Computed values

r²SCAN run on ZrPd5P (P4/mmm) finished: plasma energy = 2.79 eV, root-mean-square Fermi velocity = 3.63 ×10⁵ m/s, ρ·λ = 25.4 ×10⁻¹⁶ Ω m², min. plasma freq. = 2.73 eV, highest plasma frequency ω_p in any direction = 2.82 eV, ρ_0λ along the best axis = 22.5 ×10⁻¹⁶ Ω m²